First-principles data

phenacite-type germanium(IV) nitride, started as P63 / HSE06@PBE / calculated band gap 3.42 eV